{"compound": "bare θ-TaN(0001), ending in Ta", "system": "ordered monolayer of the phosphonic acid C6H7O3P (R-PO(OH)2 → RPO3H* + ½ H2, R = phenyl), 3.36 molecules per nm², 1 per cell", "method": "BEEF-vdW on rev-vdW-DF2 geometries", "remark": "not checked against measurements", "work function of the uncoated surface [eV]": 5.25}
{"compound": "bare Cu(110)", "system": "ordered monolayer of the carboxylic acid C5H10O2 (R-COOH → RCOO* + ½ H2, R = butyl), 4.46 molecules per nm², 2 per cell", "method": "r²SCAN+rVV10 on rev-vdW-DF2 geometries", "remark": "not checked against measurements", "work function of the uncoated surface [eV]": 4.55}
{"compound": "bare Ir(111)", "system": "ordered monolayer of the carboxylic acid C3H6O2 (R-COOH → RCOO* + ½ H2, R = ethyl), 3.93 molecules per nm², 1 per cell", "method": "optB88-vdW on rev-vdW-DF2 geometries", "remark": "not checked against measurements; noisy by about 0.05 eV", "work function of the uncoated surface [eV]": 5.77}
{"compound": "bare Al(111) surface", "system": "ordered monolayer of the phosphonic acid C8H19O3P (R-PO(OH)2 → RPO3H* + ½ H2, R = octyl), 3.63 molecules per square nanometre, with 1 in the computational cell", "method": "optB88-vdW on rev-vdW-DF2 geometries", "remark": "not checked against measurements; noisy by about 0.05 eV", "work function of the uncoated surface [eV]": 4.23}
{"compound": "bare Au(111) surface", "system": "ordered monolayer of the phosphonic acid C11H25O4P (R-PO(OH)2 → RPO3H* + ½ H2, R = 11-hydroxyundecyl), 3.43 molecules per square nanometre, with 1 in the computational cell", "method": "optB88-vdW on rev-vdW-DF2 geometries", "remark": "not checked against measurements; noisy by about 0.05 eV; without the herringbone reconstruction", "work function of the uncoated surface [eV]": 5.48}
{"compound": "bare Ti(0001)", "system": "ordered monolayer of the carboxylic acid C7H6O2 (R-COOH → RCOO* + ½ H2, R = phenyl), 4.49 molecules per nm², 2 per cell", "method": "BEEF-vdW on rev-vdW-DF2 geometries", "remark": "not checked against measurements; r2SCAN+rVV10's magnetism here may be an artefact", "work function of the uncoated surface [eV]": 4.53}
{"compound": "bare Ag(111) surface", "system": "ordered monolayer of C6H6O (R-OH → RO* + ½ H2, R = phenyl), 4.63 molecules per square nanometre, with 2 in the computational cell", "method": "optB88-vdW on rev-vdW-DF2 geometries", "remark": "not checked against measurements; noisy by about 0.05 eV", "work function of the uncoated surface [eV]": 4.79}
{"compound": "bare Rh(111) surface", "system": "ordered monolayer of the phosphonic acid C18H39O3P (R-PO(OH)2 → RPO3* + H2, R = octadecyl), 4.6 molecules per square nanometre, with 2 in the computational cell", "method": "optB88-vdW on rev-vdW-DF2 geometries", "remark": "not checked against measurements; noisy by about 0.05 eV", "work function of the uncoated surface [eV]": 5.46}
{"compound": "bare WC(0001), ending in W", "system": "ordered monolayer of the carboxylic acid C13H26O2 (R-COOH → RCOO* + ½ H2, R = dodecyl), 3.9 molecules per square nanometre, with 2 in the computational cell", "method": "r²SCAN+rVV10 on rev-vdW-DF2 geometries", "remark": "not checked against measurements", "work function of the uncoated surface [eV]": 5.15}
{"compound": "bare Ta(110) surface", "system": "ordered monolayer of the alcohol C12H26O (R-OH → RO* + ½ H2, R = dodecyl), 5.21 molecules per square nanometre, with 2 in the computational cell", "method": "optB88-vdW on rev-vdW-DF2 geometries", "remark": "not checked against measurements; noisy by about 0.05 eV", "work function of the uncoated surface [eV]": 4.99}
{"compound": "clean RuAl(110) surface", "system": "ordered monolayer of the thiol C7H8S (R-SH → RS* + ½ H2, R = benzyl), 3.19 molecules per square nanometre, with 2 in the computational cell", "method": "BEEF-vdW on rev-vdW-DF2 geometries", "remark": "not checked against measurements; r2SCAN+rVV10's magnetism here may be an artefact", "work function of the uncoated surface [eV]": 4.91}
{"compound": "bare Pt(111)", "system": "ordered monolayer of the phosphonic acid C2H7O3P (R-PO(OH)2 → RPO3H* + ½ H2, R = ethyl), 3.75 molecules per nm², 1 per cell", "method": "optB88-vdW on rev-vdW-DF2 geometries", "remark": "not checked against measurements; noisy by about 0.05 eV", "work function of the uncoated surface [eV]": 6.00}
{"compound": "bare Ru(0001) surface", "system": "ordered monolayer of the phosphonic acid C18H39O3P (R-PO(OH)2 → RPO3* + H2, R = octadecyl), 4.54 molecules per square nanometre, with 2 in the computational cell", "method": "optB88-vdW on rev-vdW-DF2 geometries", "remark": "not checked against measurements; noisy by about 0.05 eV", "work function of the uncoated surface [eV]": 5.31}